Simulation summary

1. hexagonal-diamond germanium (P63/mmc), (11-20) surface, H-capped slab of thickness 8.1 Å: DFT (PBE) calculated direct gap Eg,dir 1.479 eV